{"compound": "Hf6Zr8N19", "space_group": "C2/m, no. 12", "method": "r2SCAN meta-GGA", "net spin moment [Bohr magnetons per atom]": 0.00}
{"compound": "LiMgAl3TiSi2O12", "space_group": "P21, no. 4", "method": "r2SCAN meta-GGA", "K0 [GPa]": 76}
{"compound": "Li2CuSnBS5", "space_group": "C2221, no. 20", "system": "(311) surface plane", "method": "r2SCAN meta-GGA", "remark": "may be polar", "surface energy [J/m²]": 0.45}
{"compound": "CsTbS2", "space_group": "R-3m, no. 166", "method": "r2SCAN+rVV10", "remark": "4f moments left out", "net spin moment [Bohr magnetons per atom]": 0.00}